compound  case  functional  remark  ΔE vs. Pca2_1 [meV per formula unit]
tetragonal (P42/nmc) Hf0.5Zr0.5O2:Dy with Dy at a cation-site fraction of 6.25% and compensating V_O at an O-site fraction of 1.56%  stress-free, one quasi-random Hf15Zr15Dy2O63 cell  r2SCAN  the same calculation in r2SCAN+rVV10 missed its lab check  24.5
Hf0.5Zr0.5O2, tetragonal, S.G. P42/nmc, 3.12% of cation sites occupied by Ge  stress-free, one quasi-random Zr16Hf15GeO64 cell  HSE06 on r2SCAN+rVV10 geometries  the same calculation in r2SCAN+rVV10 missed its lab check  22.5
tetragonal (P42/nmc) ZrO2 with Ge on 6.25% of the cation sites and uncompensated vacancies on 3.12% of the O sites  stress-free, one quasi-random Zr30Ge2O62 cell  LDA  the same calculation in r2SCAN+rVV10 missed its lab check  -29.7
tetragonal (P42/nmc) HfO2 with Lu on 3.12% of the cation sites and Nb on 3.12% of the cation sites  stress-free, one quasi-random Hf30LuNbO64 cell  r2SCAN+rVV10  this method missed its lab check  71.4
antipolar orthorhombic (Pbca) Hf0.5Zr0.5O2 co-doped with 6.25 cat.% Sc and 6.25 cat.% Ta  stress-free, one quasi-random Hf14Zr14Sc2Ta2O64 cell  HSE06 on r2SCAN+rVV10 geometries  not checked against measurements  -9.0
(Sc, Ta)-codoped t-ZrO2 (P42/nmc) with dopants on 3.12% and 3.12% of cation sites, respectively  stress-free, one quasi-random Zr30ScTaO64 cell  LDA  the same calculation in r2SCAN+rVV10 missed its lab check  14.4
tetragonal (P42/nmc) HfO2 with Y on 12.5% of the cation sites and compensating vacancies on 3.12% of the O sites, with the dopants filling adjacent cation planes in turn, normal to the polar phase's a axis  stress-free, Hf28Y4O62 cell  r2SCAN  the same calculation in r2SCAN+rVV10 missed its lab check; the tetragonal cell is distorted, and is tetragonal only on average  -15.8
Gd/Ce co-doped Hf0.5Zr0.5O2 (6.25/3.12 cat.%, antipolar o-phase, Pbca) with 1.56% of its O sites vacant for charge balance  stress-free, one quasi-random Zr15Hf14Gd2CeO63 cell  LDA  not checked against measurements  -7.7
(Gd, Ta)-codoped t-Hf0.5Zr0.5O2 (P42/nmc) with dopants on 12.5% and 12.5% of cation sites, respectively  stress-free, one quasi-random Hf12Zr12Gd4Ta4O64 cell  PBEsol  the same calculation in r2SCAN+rVV10 missed its lab check  -3.4
Hf0.25Zr0.75O2, tetragonal, S.G. P42/nmc, 3.12% of cation sites occupied by Ce  stress-free, one quasi-random Zr24Hf7CeO64 cell  r2SCAN+rVV10  this method missed its lab check  32.6
Lu,Ta:Hf0.5Zr0.5O2, orthorhombic Pbcn, 12.5% Lu + 12.5% Ta on cation sites  stress-free, one quasi-random Hf12Zr12Lu4Ta4O64 cell  HSE06 on r2SCAN+rVV10 geometries  not checked against measurements  -7.4
(Ga, Nb)-codoped t-ZrO2 (P42/nmc) with dopants on 6.25% and 6.25% of cation sites, respectively  stress-free, one quasi-random Zr28Ga2Nb2O64 cell  r2SCAN+rVV10  this method missed its lab check  -0.6
monoclinic (P21/c) Hf0.5Zr0.5O2 with Gd on 12.5% of the cation sites and compensating vacancies on 3.12% of the O sites  stress-free, one quasi-random Hf14Zr14Gd4O62 cell  r2SCAN+rVV10  not checked against measurements  -11.5
Mn-doped monoclinic HfO2 (P21/c) with Mn on 3.12% of cation sites and charge-compensating vacancies on 1.56% of O sites  stress-free, one quasi-random Hf31MnO63 cell  r2SCAN  not checked against measurements  -61.1
non-polar orthorhombic (Pbcn) HfO2 with Zr on 50% of the cation sites, with the dopants filling adjacent cation planes in turn, normal to the polar phase's b axis  stress-free, Hf16Zr16O64 cell  PBEsol  not checked against measurements  85.1
antipolar orthorhombic ZrO2 (Pbca) with 6.25% of the cations replaced by Sc and 3.12% of the anions by F  stress-free, one quasi-random Zr30Sc2O62F2 cell  r2SCAN  not checked against measurements  -8.8
antipolar orthorhombic (Pbca) HfO2 with V on 6.25% of the cation sites and N on 3.12% of the anion sites  stress-free, one quasi-random Hf30V2O62N2 cell  LDA  not checked against measurements  -13.7
Hf0.5Zr0.5O2:La,F (P21/c monoclinic) with 6.25% cation-site La and 3.12% anion-site F  stress-free, one quasi-random Hf15Zr15La2O62F2 cell  r2SCAN  not checked against measurements  -37.6
antipolar orthorhombic (Pbca) HfO2 with Al on 12.5% of the cation sites and compensating vacancies on 3.12% of the O sites, with the dopants filling adjacent cation planes in turn, normal to the polar phase's b axis  stress-free, Hf28Al4O62 cell  PBEsol  not checked against measurements  5.5
antipolar orthorhombic (Pbca) HfO2 with Al on 6.25% of the cation sites and F on 3.12% of the anion sites  stress-free, one quasi-random Hf30Al2O62F2 cell  r2SCAN+rVV10  not checked against measurements  -3.6
antipolar orthorhombic Pbca Hf0.5Zr0.5O2 with a lead cation fraction of 6.25% and a compensating oxygen-vacancy concentration of 3.12% of O sites  stress-free, one quasi-random Hf15Zr15Pb2O62 cell  r2SCAN  not checked against measurements  -13.4
Y,Ga-codoped m-Hf0.5Zr0.5O2 (P21/c), 6.25% Y and 6.25% Ga per cation site, compensating V_O on 3.12% of O sites  stress-free, one quasi-random Hf14Zr14Y2Ga2O62 cell  r2SCAN  not checked against measurements  -36.3
tetragonal (P42/nmc) Hf0.5Zr0.5O2 with Gd on 6.25% of the cation sites, Ge on 3.12% of the cation sites and compensating vacancies on 1.56% of the O sites  stress-free, one quasi-random Zr15Hf14Gd2GeO63 cell  r2SCAN+rVV10  this method missed its lab check  -12.1
antipolar orthorhombic (Pbca) ZrO2 with uncompensated vacancies on 3.12% of the O sites  stress-free, Zr32O62 cell  HSE06 on r2SCAN+rVV10 geometries  not checked against measurements  -10.1
antipolar orthorhombic (Pbca) HfO2 co-doped with 6.25 cat.% La and 6.25 cat.% Ta  stress-free, one quasi-random Hf28La2Ta2O64 cell  r2SCAN+rVV10  not checked against measurements  -19.0
tetragonal (P42/nmc) Hf0.5Zr0.5O2:Ba with Ba at a cation-site fraction of 6.25% and compensating V_O at an O-site fraction of 3.12%  stress-free, one quasi-random Hf15Zr15Ba2O62 cell  LDA  the same calculation in r2SCAN+rVV10 missed its lab check; the tetragonal cell is distorted, and is tetragonal only on average  -14.8
3.12 cat.% Al + 3.12 cat.% Gd co-doped tetragonal ZrO2 (P42/nmc) with compensating O vacancies on 1.56% of O sites  stress-free, one quasi-random Zr30AlGdO63 cell  r2SCAN+rVV10  this method missed its lab check  -11.0
antipolar orthorhombic (Pbca) HfO2 with W on 12.5% of the cation sites and compensating vacancies on 6.25% of the cation sites  stress-free, one quasi-random Hf26W4O64 cell  r2SCAN+rVV10  not checked against measurements  2.1
antipolar orthorhombic (Pbca) ZrO2 with Y on 12.5% of the cation sites and F on 6.25% of the anion sites  stress-free, one quasi-random Zr28Y4O60F4 cell  r2SCAN  not checked against measurements  -8.2
monoclinic (P21/c) Hf0.5Zr0.5O2 with Sc on 6.25% of the cation sites and compensating vacancies on 1.56% of the O sites  stress-free, one quasi-random Hf15Zr15Sc2O63 cell  PBEsol  not checked against measurements  -55.3
monoclinic (P21/c) ZrO2 with Ge on 12.5% of the cation sites, with the dopants filling adjacent cation planes in turn, normal to the polar phase's a axis  stress-free, Zr28Ge4O64 cell  HSE06 on r2SCAN+rVV10 geometries  not checked against measurements  -42.6
(Ca, Ta) co-doped monoclinic ZrO2 (P21/c) with 3.12% Ca and 6.25% Ta on the cation sites  stress-free, one quasi-random Zr29Ta2CaO64 cell  LDA  not checked against measurements  -37.4